First-principles data

* H as an interstitial at the interface of C49-TiSi2(010) on Si(001), 0.84×10¹⁴ per cm²: r²SCAN (remark: another sort of site lies lower; the contact is strongly strained; an idealized interface; this method failed its lab check) segregation energy (from the interior of Si) -1.47 eV, segregation energy (from the interior of C49-TiSi2) -0.85 eV
* As in place of Si at the interface of TaSi2(10-10) on Si(001), 1.12×10¹⁴ per cm²: HSE (remark: the contact is strongly strained; the reference site may not be converged; an idealized interface; the same calculation in r2SCAN failed its lab check) segregation energy (from the interior of Si) -0.91 eV, segregation energy (from the interior of TaSi2) -0.99 eV, partition energy (inside TaSi2 less inside Si) 0.07 eV
* C in place of Si at the interface of GaP on Si(001), 0.84×10¹⁴ per cm²: r²SCAN segregation energy (from the interior of Si) -0.40 eV, shift of the band offsets (GaP less Si) 0.02 eV
* Si0.5Ge0.5/Ge(001) interface containing F interstitials, impurity sheet density 0.78×10¹⁴ cm⁻²: r²SCAN (remark: the alloy is an ordered stand-in) segregation energy (from the interior of Ge) -0.24 eV, segregation energy (from the interior of Si0.5Ge0.5) -0.10 eV
* TiSi(101)/Si(001) junction with Zr replacing Ti at the interface, impurity sheet density 0.84×10¹⁴ cm⁻²: r²SCAN (remark: an idealized interface; this method failed its lab check) segregation energy (from the interior of TiSi) -0.04 eV, shift of the electron barrier (doped less clean) 0.00 eV
* Ge/Si(110) heterojunction with Sn on an interfacial Ge or Si site, impurity sheet density 0.8×10¹⁴ cm⁻²: r²SCAN segregation energy (from the interior of Si) 0.00 eV, segregation energy (from the interior of Ge) -0.02 eV, shift of the band offsets (Ge less Si) 0.00 eV
* Pt substituting for Ti at the C49-TiSi2(131)/Si(111) interface, impurity sheet density 1.3×10¹⁴ cm⁻²: r²SCAN (remark: another sort of site lies lower; an idealized interface; this method failed its lab check) segregation energy (from the interior of C49-TiSi2) -2.33 eV, shift of the electron barrier (doped less clean) -0.15 eV
* S in place of Ge or Si at the interface of Ge on Si(001), 0.84×10¹⁴ per cm²: r²SCAN segregation energy (from the interior of Si) 0.01 eV, segregation energy (from the interior of Ge) -0.12 eV
* H interstitial at the CoSi2(110)/Si(110) interface, impurity sheet density 1.59×10¹⁴ cm⁻²: HSE (remark: the contact is strongly strained; an idealized interface; the same calculation in r2SCAN failed its lab check) segregation energy (from the interior of Si) -1.86 eV, segregation energy (from the interior of CoSi2) -0.78 eV, partition energy (inside CoSi2 less inside Si) -1.08 eV
* Sn in place of Ge or Si at the interface of CoSi2(001) on Si0.5Ge0.5(001), 1.62×10¹⁴ per cm²: r²SCAN (remark: the contact is strongly strained; an idealized interface; this method failed its lab check) segregation energy (from the interior of Si0.5Ge0.5) -0.04 eV, segregation energy (from the interior of CoSi2) -0.95 eV, partition energy (inside CoSi2 less inside Si0.5Ge0.5) 0.91 eV
* C replacing Ge or Si at the interface of SiO2 grown on Si0.5Ge0.5(001), impurity sheet density 0.81×10¹⁴ cm⁻²: r²SCAN (remark: an idealized interface; this method failed its lab check) segregation energy (from the interior of Si0.5Ge0.5) -1.10 eV, potential step from the dopant (rise of SiO2's bands against Si0.5Ge0.5's) -0.03 eV
* Si→S substitution at the CoSi2(110)/Si(110) junction interface, impurity sheet density 1.59×10¹⁴ cm⁻²: r²SCAN (remark: the contact is strongly strained; an idealized interface; this method failed its lab check) segregation energy (from the interior of Si) -1.45 eV, segregation energy (from the interior of CoSi2) -0.74 eV, partition energy (inside CoSi2 less inside Si) -0.72 eV
* P substituting for Si at the NiSi(212)/Si(001) interface, impurity sheet density 1.69×10¹⁴ cm⁻²: HSE (remark: a nearly equal site gives another shift; the contact is strongly strained; the reference site may not be converged; an idealized interface; the same calculation in r2SCAN failed its lab check) segregation energy (from the interior of Si) -0.83 eV, segregation energy (from the interior of NiSi) -0.65 eV, partition energy (inside NiSi less inside Si) -0.18 eV
* S in place of Si at the interface of NiSi(010) on Si(001), 1.69×10¹⁴ per cm²: HSE (remark: a nearly equal site gives another shift; this method puts another site lower; an idealized interface; the same calculation in r2SCAN failed its lab check) segregation energy (from the interior of Si) -1.54 eV, segregation energy (from the interior of NiSi) -1.15 eV, partition energy (inside NiSi less inside Si) -0.38 eV, shift of the electron barrier (doped less clean) -0.27 eV
* Au/GaAs junction, Au(001) on GaAs(001), with Zn_Ga at the interface, impurity sheet density 0.78×10¹⁴ cm⁻²: r²SCAN (remark: an idealized interface; this method failed its lab check on Si and Ge) segregation energy (from the interior of GaAs) -0.56 eV, shift of the electron barrier (doped less clean) 0.00 eV
* Sn substituting for Si at the MoSi2(110)/Si(001) interface, impurity sheet density 0.56×10¹⁴ cm⁻²: r²SCAN (remark: an idealized interface; this method failed its lab check) segregation energy (from the interior of Si) -0.37 eV, segregation energy (from the interior of MoSi2) -1.80 eV, shift of the electron barrier (doped less clean) -0.01 eV